## GeO2 in non-crystalline form, reaction Ge-O + HF → Ge-F + H-O of one molecule with one Ge-O bond, for one 1.76 Å Ge–O bond chosen for its low-energy transition state, attacked Ge coordinated by 4 O, leaving O by 2 Ge, Ge–O–Ge angle 110°
r2SCAN on r2SCAN+rVV10 geometries results
remark: barely checked against measurements; a learned potential made the glass; other bonds change too; probably about 0.2 eV too low, to judge by coupled cluster on molecules; the attacked bond doesn't fully break
reaction barrier measured from the molecule's most stable state beside the bond: 0.64 eV

## OH-terminated amorphous InGaZnO4 (6.9 OH nm⁻²), reaction O-H* + SnMe4 → O-SnMe3* + CH4 (first ligand exchange), periodic cell with a 1.16 nm² cross section
RPBE//r2SCAN+rVV10 results
remark: r2SCAN+rVV10 missed its lab check on barriers; one patch of a glass that a learned potential made
ΔE‡ relative to the adsorbed reactants: 1.12 eV
transition-state energy relative to the separated reactants: 1.62 eV
activation barrier for the reverse reaction, starting from the adsorbed products: 1.53 eV
overall energy barrier including desorption (largest rise from any state to a subsequent one): 1.62 eV

## fluorinated β-Ga2O3(010) with 11.6×10¹⁴ F/cm², ligand transfer F* + Al(C2H5)3 → C2H5* + AlF(C2H5)2, which hands C2H5 to a top Ga atom (originally bonded to 3 F and 2 O), lateral cell area of 1.37 nm²
HSE06-D3(BJ)//r2SCAN+rVV10 results
remark: r2SCAN+rVV10 missed its lab check on barriers; a ligand has nearly transferred in the adsorbed state; the saddle may be that of another motion; the surface is metastable, as it has a lower form
reaction barrier with respect to the adsorbed reactant: 0.31 eV

## clean Ru(0001) surface, reaction C2H5S* → C2H4 + SH* at a full inhibitor layer of ethanethiol (bound by EtSH → C2H5S* + ½ H2; 6.3 per nm²), lateral cell area: 1.57 nm²
optB88-vdW//r2SCAN+rVV10 results
remark: r2SCAN+rVV10 missed its lab check on layers' densities and losses; a higher saddle may lie on the way; the path was followed in a higher electronic state; the saddle covers only part of the step
Ea: 1.60 eV

## amorphous Si2N2O functionalized with NH2 at 1.7/nm², OH at 3.4/nm² and NH at 3.4/nm², reaction O-H* + HfCl4 → O-HfCl3* + HCl, lateral cell area: 1.18 nm²
r2SCAN+rVV10 results
remark: this method missed its lab check on barriers; includes a surface proton's move; its edge-sharing tetrahedra may be unusually reactive; one patch of a glass that a learned potential made; the saddle may be that of another motion; the slab has a lower form
energy barrier with respect to the adsorbed state: 0.98 eV

## adsorbate-free α-Al2O3(0001), ligand transfer O* + MoF6 → O-MoF5* + F*, which hands F to a top Al atom (originally bonded to 3 O), lateral cell area of 1.37 nm²
ωB97M-V//r2SCAN+rVV10 results
remark: not checked against measurements
reaction barrier with respect to the adsorbed reactant: 0.02 eV
transition-state energy relative to the separated reactants: -2.27 eV
effective barrier, defined as the largest rise from any state to a later state: 0.02 eV

## α-cristobalite SiO2(101) with 4.9 single silanols per nm², reaction OH* + aniline → NHPh* + H2O (surface group's replacement), 1.63 nm² cell
ωB97M-V//r2SCAN+rVV10 with a CCSD(T) cluster correction results
remark: not checked against measurements
activation energy with respect to the adsorbed reactant: 1.83 eV
transition-state energy relative to the separated reactants: 1.01 eV
Ea,rev (from adsorbed products): 1.08 eV
overall energy barrier including desorption (largest rise from any state to a later one): 1.90 eV

## H/Si(100)-(2×1) with one H at each end of every dimer, reaction Si-H* + SiH4 → Si-SiH3* + H2 (ligand exchange on a hydrogen-ended surface), periodic cell with a 1.18 nm² cross section
HSE06-D3(BJ)//r2SCAN+rVV10 results
remark: not checked against measurements
ΔE‡ relative to the adsorbed reactants: 2.50 eV
transition-state energy relative to the separated reactants: 2.20 eV
activation barrier for the reverse reaction, starting from the adsorbed products: 2.52 eV
overall energy barrier including desorption (largest rise from any state to a subsequent one): 2.50 eV

## clean Si(001) 2×1, reaction Ga (adatom) + Si (top layer) → Ga (top layer) + Si (adatom) (an adatom's exchange into the top layer), 2.36 nm² slab cell
HSE06-D3(BJ)//r2SCAN+rVV10 results
remark: not checked against measurements; a bare dimer is flat rather than buckled in some state
Ea: 1.30 eV
ΔE‡_rev: 0.64 eV

## 4H-SiC(0001), with one H on each top Si atom, etch step (*C)3SiH + O(g) → (*C)3Si• + OH(g) (O• taking H), 0.98 nm² cell
r2SCAN+rVV10 results
remark: this method missed its lab check on barriers; no saddle was found; on the hexagonally stacked one of this polytype's two terraces; semilocal DFT tends to lower or remove radicals' barriers
activation energy relative to the start of the reaction path: 0.00 eV

## a-Si3N4 with an areal density of 4.3 per nm² for NH2 and 4.3 per nm² for NH, reaction N-H* + SiH(NMe2)3 → N-Si(NMe2)3* + H2 (SiH(NMe2)3 = tris(dimethylamino)silane), lateral cell area: 1.16 nm²
optB88-vdW//r2SCAN+rVV10 results
remark: r2SCAN+rVV10 missed its lab check on barriers; its edge-sharing tetrahedra may be unusually reactive; one patch of a glass that a learned potential made; the adsorbed and transition states count from slightly different forms of the surface; the slab has a lower form
energy barrier with respect to the adsorbed state: 1.95 eV

## bare Pt(111), reaction MoCp2H2 → MoH(C5H5)2* + H* (MoCp2H2 = bis(cyclopentadienyl)dihydridomolybdenum), 1.07 nm² cell
rev-vdW-DF2//r2SCAN+rVV10 results
remark: r2SCAN+rVV10 missed its lab check on barriers; its electronic state is in doubt; the adsorbed molecule has a nearly broken bond
energy barrier with respect to the adsorbed state: 0.95 eV

## amorphous HfO2 surface with an OH density of 6.7 nm⁻², reaction O-H* + SiMe2(NMe2)2 → O-SiMe2(NMe2)* + HNMe2 (SiMe2(NMe2)2 = bis(dimethylamino)dimethylsilane), lateral cell area: 1.19 nm²
HSE06-D3(BJ)//r2SCAN+rVV10 results
remark: r2SCAN+rVV10 missed its lab check on barriers; one patch of a glass that a learned potential made
energy barrier with respect to the adsorbed state: 0.81 eV
transition-state energy relative to the separated reactants: -0.54 eV

## amorphous Ta2O5 with 4.7 OH per nm², reaction O-H* + Hf(MeCp)2Me2 → O-Hf(MeCp)Me2* + MeCpH (Hf(MeCp)2Me2 = dimethylbis(methylcyclopentadienyl)hafnium), 1.27 nm² cell
optB88-vdW//r2SCAN+rVV10 results
remark: r2SCAN+rVV10 missed its lab check on barriers; one patch of a glass that a learned potential made; the slab has a lower form
energy barrier with respect to the adsorbed state: 1.30 eV
transition-state energy relative to the separated reactants: -0.28 eV

## clean Ge(001)-2×1, reaction BH3(g) → BH2* + H* (dissociative adsorption) at the two atoms of one dimer (bare Ge and bare Ge), 2.56 nm² cell
HSE06-D3(BJ)//r2SCAN+rVV10 results
remark: r2SCAN+rVV10 missed its lab check on barriers
activation energy with respect to the adsorbed reactant: 0.14 eV
transition-state energy relative to the separated reactants: -1.31 eV

## amorphous WO3 with 4.1 OH/nm² (model of the native oxide on W), reaction O-H* + Ru(C6H6)(chd) → O-Ru(chd)(C6H6·H)* (Ru(C6H6)(chd) = (benzene)(1,3-cyclohexadiene)ruthenium), lateral cell area: 1.46 nm²
rev-vdW-DF2//r2SCAN+rVV10 results
remark: r2SCAN+rVV10 missed its lab check on barriers; a lower path may exist; one patch of a glass that a learned potential made
energy barrier with respect to the adsorbed state: 1.05 eV
transition-state energy relative to the separated reactants: 0.19 eV

## clean, fully strained Si0.75Ge0.25(001)-2×1, lattice-matched in plane to Si (strain −1.0%), reaction GeH4(g) → GeH3* + H* (dissociative adsorption) at the two atoms of one dimer (bare Si and bare Si), 2.36 nm² slab cell
HSE06-D3(BJ)//r2SCAN+rVV10 results
remark: r2SCAN+rVV10 missed its lab check on barriers; one random arrangement of the alloy
activation energy with respect to the adsorbed reactant: 0.36 eV
transition-state energy relative to the separated reactants: -0.14 eV
ΔE‡_rev: 2.26 eV

## H-terminated Si(110) except at the reaction site, reaction Ge2H6(g) → GeH3* + GeH3* (dissociative adsorption) at two bonded surface atoms (bare Ge and bare Ge), 1.25 nm² slab cell
RPBE//r2SCAN+rVV10 results
remark: r2SCAN+rVV10 missed its lab check on barriers
activation energy with respect to the adsorbed reactant: 0.84 eV
transition-state energy relative to the separated reactants: 1.06 eV
energetic span of the reaction path (largest rise from any state to a later one): 1.06 eV

## GaN(0001):H, reaction H* + H* → H2(g) (recombinative desorption) at two neighbouring top atoms (B-H and Ga-H), θ_H = 0.75 ML, cell area 1.05 nm²
RPBE//r2SCAN+rVV10 results
remark: r2SCAN+rVV10 missed its lab check on barriers
Ea: 1.87 eV
Ea,rev (from adsorbed products): 0.58 eV

## AlN (10-10) surface, NH2:Al = 1:1 and H:N = 1:1 in the top layer, NH2 on Al and H on N, reaction N-H* + AlMe3 → N-AlMe2* + CH4 (first ligand exchange), 0.93 nm² slab cell
HSE06-D3(BJ)//r2SCAN+rVV10 results
remark: r2SCAN+rVV10 missed its lab check on barriers; a higher saddle may lie on the way; other bonds change too
activation energy with respect to the adsorbed reactant: 1.15 eV
transition-state energy relative to the separated reactants: -0.39 eV
Ea,rev (from adsorbed products): 0.84 eV

## Cu(111) clean surface, reaction Mo(CO)6 → Mo(CO)5* + CO* (dissociative adsorption), 0.88 nm² slab cell
r2SCAN+rVV10 results
remark: this method missed its lab check on barriers; no saddle was found
activation energy from the start of the reaction path: 0.00 eV

## bare Mo(110), reaction MoO2Cl2 → MoO2Cl* + Cl* at a full inhibitor layer of pyridine (bound by pyridine → C5H4N* + ½ H2; 4.6 per nm²), 1.54 nm² cell
rev-vdW-DF2//r2SCAN+rVV10 results
remark: not checked against measurements; the adsorbed precursor is ionized, so this holds only at about one per cell
energy barrier with respect to the adsorbed state: 0.93 eV

## otherwise clean InP(001)-2×4 with mixed dimers, reaction AsH2C(CH3)3(g) + CH3* → AsHC(CH3)3* + CH4(g) (exchange with a surface group; the molecule's H atom bonds to the surface group's C atom, and the rest of the molecule stays on the surface) at a surface In atom, a neighbouring P bears H, 2.77 nm² cell
rev-vdW-DF2//r2SCAN+rVV10 results
remark: not checked against measurements; a higher saddle may lie on the way; the barrier may be largely the molecule's release from another site
activation energy with respect to the adsorbed reactant: 1.64 eV
transition-state energy relative to the separated reactants: 0.92 eV
Ea,rev (from adsorbed products): 2.20 eV
overall energy barrier including desorption (largest rise from any state to a later one): 1.64 eV

## bare W(110), reaction C2H3O2* + NH3 → AcOH + NH2* at a full inhibitor layer of acetic acid (bound by AcOH → C2H3O2* + ½ H2; 7.4 per nm²), 1.48 nm² cell
optB88-vdW//r2SCAN+rVV10 results
remark: r2SCAN+rVV10 missed its lab check on layers' densities and losses
energy barrier with respect to the adsorbed state: 1.69 eV
transition-state energy relative to the separated reactants: 1.48 eV
reaction energy from the separated reactants to the adsorbed products: 1.18 eV
energy of the separated products relative to the separated reactants: 1.82 eV
ΔE_rxn (separated reactants → separated products, surface annealed): 1.11 eV
ΔE_des (gaseous product): 0.64 eV

## adsorbate-free Si(001)-(2×1) strained biaxially by −3.0% in the surface plane, reaction As (adatom) + Si (top layer) → As (top layer) + Si (adatom) (an adatom's exchange into the top layer), 2.22 nm² slab cell
HSE06-D3(BJ)//r2SCAN+rVV10 results
remark: not checked against measurements; a bare dimer is flat rather than buckled in some state
Ea: 1.12 eV
ΔE‡_rev: 0.92 eV
energetic span of the reaction path (largest rise from any state to a later one): 1.12 eV

## amorphous TiO2 surface with an OH density of 4.1 nm⁻², reaction C3H9Si* + H2 → C3H10Si + H* at a full inhibitor layer of (dimethylamino)trimethylsilane (bound by SiMe3(NMe2) + H* → SiC3H9* + C2H7N; 3.4 per nm²), lateral cell area: 1.46 nm²
rev-vdW-DF2//r2SCAN+rVV10 results
remark: r2SCAN+rVV10 missed its lab check on layers' densities and losses; one patch of a glass that a learned potential made
energy barrier with respect to the adsorbed state: 2.10 eV
transition-state energy relative to the separated reactants: 2.01 eV
reaction energy from the separated reactants to the adsorbed products: 0.76 eV
energy of the separated products relative to the separated reactants: 0.98 eV
ΔE_des (gaseous product): 0.23 eV

## fluorinated w-ZnO(10-10) (11.9 F/nm²), ligand transfer F* + Ga(CH3)3 → CH3* + GaF(CH3)2, which hands CH3 to a top Zn atom (originally bonded to 4 F and 1 O), lateral cell area of 1.34 nm²
r2SCAN+rVV10 results
remark: this method missed its lab check on barriers; a higher saddle may lie on the way; a lower path may exist; the barrier may be largely the molecule's release from another site; the surface is metastable, as it has a lower form
reaction barrier with respect to the adsorbed reactant: 0.28 eV
transition-state energy relative to the separated reactants: -0.63 eV
reverse activation barrier relative to the adsorbed products: 0.66 eV
overall barrier including desorption (largest rise from any state to a later one): 1.52 eV

## hydrogenated amorphous silicon carbon nitride (SiCN:H) with 39 at.% H (model composition Si36N22C28H54), reaction Si-H + HF → Si-F + H2 of one molecule with one Si-H bond, at the bond site of the lowest-energy saddle point identified
r2SCAN+rVV10 results
remark: barely checked against measurements; the glass is a bond-switching model; probably about 0.2 eV too low, to judge by coupled cluster on molecules
reaction barrier measured from the molecule's most stable state beside the bond: 0.92 eV